At the DFT-r2SCAN level, hexagonal WO3 (#191) shows an ab-plane hole mass of 3.2 m_e and a c-axis hole mass mh,c of 1.2 m_e.